Simulation summary

transition-state theory on r2SCAN+rVV10 run on OH-terminated α-cristobalite SiO2(101) with 4.9 OH nm⁻² as single silanols, reaction O-AlMe(OiPr)* + N2H4 → O-Al(OiPr)(NHNH2)* + CH4 (co-reactant's ligand exchange; following O-H* + AlMe2(OiPr) → O-AlMe(OiPr)* + CH4; the grafted Al is bonded to one O and one OH of the surface), lateral cell size 1.63 nm² (remark: this method missed its lab check on barriers) finished: log10 of the rate of crossing the barrier in s⁻¹ (from the gas at 1 Torr, per free site, 200 °C) = -3.5, log10 of the rate of crossing the barrier in s⁻¹ (from the gas at 1 Torr, per free site, 300 °C) = -2.6, log10 of the rate of crossing the barrier in s⁻¹ (from the gas at 1 Torr, per free site, 400 °C) = -2.0, log10 of the rate constant of crossing the barrier in s⁻¹ (from the adsorbed state, 100 °C) = -5.6, log10 of the rate constant of crossing the barrier in s⁻¹ (from the adsorbed state, 200 °C) = -1.7, log10 of the rate constant of crossing the barrier in s⁻¹ (from the adsorbed state, 300 °C) = 0.8
transition-state theory on ωB97M-V//r2SCAN+rVV10 with a CCSD(T) cluster correction run on Cl-covered Ge(001)-2×1, reaction Si2H6(g) + Cl* → SiH3* + SiH3Cl(g) (exchange with a surface group; the two bonds swap partners) at a surface Sn atom next to Ge, 2.56 nm² cell (remark: not checked against measurements) finished: log10 of the rate of crossing the barrier in s⁻¹ (from the gas at 1 Torr, per free site, 300 °C) = -15.3, log10 of the rate of crossing the barrier in s⁻¹ (from the gas at 1 Torr, per free site, 400 °C) = -12.8, log10 of the rate of crossing the barrier in s⁻¹ (from the gas at 1 Torr, per free site, 500 °C) = -10.9, log10 of the rate constant of crossing the barrier in s⁻¹ (from the adsorbed state, 300 °C) = -7.1, log10 of the rate constant of crossing the barrier in s⁻¹ (from the adsorbed state, 400 °C) = -4.2, log10 of the rate constant of crossing the barrier in s⁻¹ (from the adsorbed state, 500 °C) = -2.0
transition-state theory on rev-vdW-DF2//r2SCAN+rVV10 run on otherwise H-terminated Si(001)-(2×1) with rebonded SB steps, reaction SiH3Cl(g) → SiH2Cl* + H* (dissociative adsorption) at the two atoms of the upper terrace's last dimer (bare Si and bare Si), lateral cell area of 4.73 nm² (remark: r2SCAN+rVV10 missed its lab check on barriers) finished: log10 of the rate of crossing the barrier in s⁻¹ (from the gas at 1 Torr, per free site, 400 °C) = 1.2, log10 of the rate of crossing the barrier in s⁻¹ (from the gas at 1 Torr, per free site, 600 °C) = 1.4, log10 of the rate of crossing the barrier in s⁻¹ (from the gas at 1 Torr, per free site, 800 °C) = 1.5, log10 of the rate of crossing the barrier in s⁻¹ (from the gas at 1 Torr, per free site, 1000 °C) = 1.7, log10 of the rate constant of crossing the barrier in s⁻¹ (from the adsorbed state, 400 °C) = 8.8, log10 of the rate constant of crossing the barrier in s⁻¹ (from the adsorbed state, 600 °C) = 9.3
transition-state theory on RPBE//r2SCAN+rVV10 run on pristine (010) facet of β-phase Ga2O3, etch step *Ga + *OH + HBr(g) → *Ga-Br + H2O(g) (HBr turning OH into H2O; once the site has reacted with 1 HBr), 1.37 nm² slab model (remark: not checked against measurements; a barrierless path may exist; the barrier may be largely the molecule's release from another site; the surface is metastable, as it has a lower form) finished: log10 of the rate of crossing the barrier in s⁻¹ (from the gas at 1 Torr, per free site, 25 °C) = -3.4, log10 of the rate of crossing the barrier in s⁻¹ (from the gas at 1 Torr, per free site, 250 °C) = -0.9, log10 of the rate of crossing the barrier in s⁻¹ (from the gas at 1 Torr, per free site, 600 °C) = 0.6
transition-state theory on RPBE//r2SCAN+rVV10 run on hydroxylated hexagonal-phase La2O3 (0001) (OH coverage = 10.0 nm⁻²), reaction O-TiCl3* + H2O → O-TiCl2(OH)* + HCl (co-reactant's ligand exchange; following O-H* + TiCl4 → O-TiCl3* + HCl; the grafted Ti is bonded to one O and two OH of the surface), lateral cell area of 1.20 nm² (remark: r2SCAN+rVV10 missed its lab check on barriers; the barrier may be largely the molecule's release from another site) finished: log10 of the rate of crossing the barrier in s⁻¹ (from the gas at 1 Torr, per free site, 200 °C) = -1.5, log10 of the rate of crossing the barrier in s⁻¹ (from the gas at 1 Torr, per free site, 300 °C) = -0.7, log10 of the rate of crossing the barrier in s⁻¹ (from the gas at 1 Torr, per free site, 400 °C) = -0.1, log10 of the rate constant of crossing the barrier in s⁻¹ (from the adsorbed state, 100 °C) = 3.2, log10 of the rate constant of crossing the barrier in s⁻¹ (from the adsorbed state, 200 °C) = 5.4, log10 of the rate constant of crossing the barrier in s⁻¹ (from the adsorbed state, 300 °C) = 6.9
transition-state theory on HSE06-D3(BJ)//r2SCAN+rVV10 run on (10-14)-oriented NiCl2 surface, ligand transfer Cl* + CH3COOH → CH3COO* + HCl, which hands CH3COO to a top Ni atom (originally bonded to 5 Cl), A = 1.44 nm² per surface cell (remark: r2SCAN+rVV10 missed its lab check on barriers; the products lie above the transition state) finished: log10 of the rate of crossing the barrier in s⁻¹ (from the gas at 1 Torr, per free site, 150 °C) = -2.5, log10 of the rate of crossing the barrier in s⁻¹ (from the gas at 1 Torr, per free site, 250 °C) = -1.9, log10 of the rate of crossing the barrier in s⁻¹ (from the gas at 1 Torr, per free site, 350 °C) = -1.4, log10 of the rate constant of crossing the barrier in s⁻¹ (from the adsorbed state, 150 °C) = -0.8, log10 of the rate constant of crossing the barrier in s⁻¹ (from the adsorbed state, 250 °C) = 1.8, log10 of the rate constant of crossing the barrier in s⁻¹ (from the adsorbed state, 350 °C) = 3.6
transition-state theory on rev-vdW-DF2//r2SCAN+rVV10 run on bare InAs(110), reaction H2 → H* + H* (dissociative adsorption), 1.57 nm² cell (remark: r2SCAN+rVV10 missed its lab check on barriers) finished: log10 of the rate of crossing the barrier in s⁻¹ (from the gas at 1 Torr, per free site, 100 °C) = -14.9, log10 of the rate of crossing the barrier in s⁻¹ (from the gas at 1 Torr, per free site, 200 °C) = -10.9, log10 of the rate of crossing the barrier in s⁻¹ (from the gas at 1 Torr, per free site, 300 °C) = -8.3, log10 of the rate of crossing the barrier in s⁻¹ (from the gas at 1 Torr, per free site, 400 °C) = -6.4
transition-state theory on HSE06-D3(BJ)//r2SCAN+rVV10 with a CCSD(T) cluster correction run on (10-10) face of beta-Si3N4 carrying 4.5 NH2 and 4.5 NH groups per square nanometer, etch step (*N)2Si(OH)2 + H2O(g) → (*N)Si(OH)3 + *NH (H2O breaking the Si-N back bond; once the site has reacted with 1 H2O), 1.32 nm² slab model (remark: r2SCAN+rVV10 missed its lab check on barriers; a lower path may exist) finished: log10 of the rate of crossing the barrier in s⁻¹ (from the gas at 1 Torr, per free site, 25 °C) = -29.9, log10 of the rate of crossing the barrier in s⁻¹ (from the gas at 1 Torr, per free site, 250 °C) = -16.3, log10 of the rate of crossing the barrier in s⁻¹ (from the gas at 1 Torr, per free site, 600 °C) = -8.9, log10 of the rate constant of crossing the barrier in s⁻¹ (from the adsorbed state, 25 °C) = -29.0, log10 of the rate constant of crossing the barrier in s⁻¹ (from the adsorbed state, 250 °C) = -11.5, log10 of the rate constant of crossing the barrier in s⁻¹ (from the adsorbed state, 600 °C) = -2.2
transition-state theory on RPBE//r2SCAN+rVV10 run on Al(111) clean surface, reaction SiHMe3 → SiMe3* + H* (dissociative adsorption), lateral cell area of 1.10 nm² (remark: r2SCAN+rVV10 missed its lab check on barriers) finished: log10 of the rate of crossing the barrier in s⁻¹ (from the gas at 1 Torr, per free site, 100 °C) = -14.1, log10 of the rate of crossing the barrier in s⁻¹ (from the gas at 1 Torr, per free site, 200 °C) = -10.8, log10 of the rate of crossing the barrier in s⁻¹ (from the gas at 1 Torr, per free site, 300 °C) = -8.6, log10 of the rate of crossing the barrier in s⁻¹ (from the gas at 1 Torr, per free site, 400 °C) = -7.1
transition-state theory on r2SCAN+rVV10 run on GaN(10-10) with each surface Ga terminated by one F and each surface N by one H, etch step *NH + HI(g) → I (on 1 Ga) + *NH-H (HI splitting its H-I bond), 0.99 nm² slab model (remark: not checked against measurements) finished: log10 of the rate of crossing the barrier in s⁻¹ (from the gas at 1 Torr, per free site, 25 °C) = -22.7, log10 of the rate of crossing the barrier in s⁻¹ (from the gas at 1 Torr, per free site, 250 °C) = -12.0, log10 of the rate of crossing the barrier in s⁻¹ (from the gas at 1 Torr, per free site, 600 °C) = -6.1, log10 of the rate constant of crossing the barrier in s⁻¹ (from the adsorbed state, 25 °C) = -20.5, log10 of the rate constant of crossing the barrier in s⁻¹ (from the adsorbed state, 250 °C) = -6.7, log10 of the rate constant of crossing the barrier in s⁻¹ (from the adsorbed state, 600 °C) = 0.7
transition-state theory on rev-vdW-DF2//r2SCAN+rVV10 run on Si0.5Ge0.5(100)-(2×1), with one H on each dimer atom, etch step (*GeH)(*Si)2SiH + Cl2(g) → (*Si)2SiHCl + *GeHCl (Cl2 breaking the Si-Ge dimer bond), at the Si that starts bonded to H at 1.49, Si at 2.35, Si at 2.36 and Ge at 2.46 Å, whose 2.46 Å bond breaks, 1.22 nm² cell (remark: r2SCAN+rVV10 missed its lab check on barriers; a lower path may exist; for an etchant aimed at that atom, though a free one may go elsewhere; one random arrangement of the alloy) finished: log10 of the rate of crossing the barrier in s⁻¹ (from the gas at 1 Torr, per free site, 25 °C) = 3.5, log10 of the rate of crossing the barrier in s⁻¹ (from the gas at 1 Torr, per free site, 250 °C) = 3.3, log10 of the rate of crossing the barrier in s⁻¹ (from the gas at 1 Torr, per free site, 600 °C) = 3.4, log10 of the rate constant of crossing the barrier in s⁻¹ (from the adsorbed state, 25 °C) = 8.9, log10 of the rate constant of crossing the barrier in s⁻¹ (from the adsorbed state, 250 °C) = 10.4, log10 of the rate constant of crossing the barrier in s⁻¹ (from the adsorbed state, 600 °C) = 11.2
transition-state theory on ωB97M-V//r2SCAN+rVV10 with a CCSD(T) cluster correction run on hydrogen-terminated Ge(110) surface, reaction GeH3SiH3(g) + H* → GeH3* + SiH4(g) (exchange with a surface group; the molecule's Ge atom gives one of its own H atoms to the leaving group, and takes the surface's) at a surface Ge atom, lateral cell area of 1.36 nm² (remark: not checked against measurements) finished: log10 of the rate of crossing the barrier in s⁻¹ (from the gas at 1 Torr, per free site, 300 °C) = -8.9, log10 of the rate of crossing the barrier in s⁻¹ (from the gas at 1 Torr, per free site, 400 °C) = -7.1, log10 of the rate of crossing the barrier in s⁻¹ (from the gas at 1 Torr, per free site, 500 °C) = -5.8, log10 of the rate constant of crossing the barrier in s⁻¹ (from the adsorbed state, 300 °C) = -0.7, log10 of the rate constant of crossing the barrier in s⁻¹ (from the adsorbed state, 400 °C) = 1.3, log10 of the rate constant of crossing the barrier in s⁻¹ (from the adsorbed state, 500 °C) = 2.8
transition-state theory on RPBE//r2SCAN+rVV10 run on amorphous Si2N2O with 1.7 NH2, 3.4 OH and 3.4 NH per nm², etch step (*NH)2(*O)SiF + HF(g) → (*NH)(*O)SiF2 + *NH2 (HF breaking the Si-N back bond, with a neighbouring group of the surface as the proton's relay), at a site where one Si atom starts bonded to F at 1.59, O at 1.64, N at 1.69, N at 1.71 Å, 1.18 nm² cell (remark: r2SCAN+rVV10 missed its lab check on barriers; its edge-sharing tetrahedra may be unusually reactive; one patch of a glass that a learned potential made; one site of one small amorphous model; the surface is metastable, as it has a lower form) finished: log10 of the rate of crossing the barrier in s⁻¹ (from the gas at 1 Torr, per free site, 250 °C) = -8.2, log10 of the rate of crossing the barrier in s⁻¹ (from the gas at 1 Torr, per free site, 600 °C) = -4.1, log10 of the rate constant of crossing the barrier in s⁻¹ (from the adsorbed state, 25 °C) = -14.5, log10 of the rate constant of crossing the barrier in s⁻¹ (from the adsorbed state, 250 °C) = -2.9, log10 of the rate constant of crossing the barrier in s⁻¹ (from the adsorbed state, 600 °C) = 3.2
transition-state theory on rev-vdW-DF2//r2SCAN+rVV10 run on (100) surface of β-ZrF4, ligand transfer F* + CH3COOH → CH3COO* + HF, which hands CH3COO to a top Zr atom (originally bonded to 6 F), A = 1.54 nm² per surface cell (remark: r2SCAN+rVV10 missed its lab check on barriers; a lower path may exist; the products lie above the transition state) finished: log10 of the rate of crossing the barrier in s⁻¹ (from the gas at 1 Torr, per free site, 350 °C) = 1.5, log10 of the rate constant of crossing the barrier in s⁻¹ (from the adsorbed state, 150 °C) = -1.4, log10 of the rate constant of crossing the barrier in s⁻¹ (from the adsorbed state, 250 °C) = 1.3, log10 of the rate constant of crossing the barrier in s⁻¹ (from the adsorbed state, 350 °C) = 3.1
transition-state theory on HSE06-D3(BJ)//r2SCAN+rVV10 with a ωB97M-V cluster correction run on 4H-SiC(11-20), otherwise H-terminated, reaction H(g) + CH3* → CH4(g) (abstraction by a radical) at a surface Si atom, neighbouring C site occupied by H, cell area 1.07 nm² (remark: r2SCAN+rVV10 missed its lab check on barriers) finished: log10 of the rate of crossing the barrier in s⁻¹ (from the gas at 1 Torr, per free site, 1100 °C) = 1.1, log10 of the rate of crossing the barrier in s⁻¹ (from the gas at 1 Torr, per free site, 1350 °C) = 1.8, log10 of the rate of crossing the barrier in s⁻¹ (from the gas at 1 Torr, per free site, 1600 °C) = 2.3
transition-state theory on rev-vdW-DF2//r2SCAN+rVV10 run on OH-terminated anatase TiO2(001) with 4.7 terminal OH groups per nm², reaction OH* + H2S → SH* + H2O (surface group's replacement), lateral cell area of 1.28 nm² (remark: not checked against measurements; the products lie above the transition state) finished: log10 of the rate of crossing the barrier in s⁻¹ (from the gas at 1 Torr, per free site, 100 °C) = -3.5, log10 of the rate of crossing the barrier in s⁻¹ (from the gas at 1 Torr, per free site, 200 °C) = -2.3, log10 of the rate of crossing the barrier in s⁻¹ (from the gas at 1 Torr, per free site, 300 °C) = -1.5, log10 of the rate of crossing the barrier in s⁻¹ (from the gas at 1 Torr, per free site, 400 °C) = -0.9, log10 of the rate constant of crossing the barrier in s⁻¹ (from the adsorbed state, 100 °C) = 1.5, log10 of the rate constant of crossing the barrier in s⁻¹ (from the adsorbed state, 200 °C) = 3.8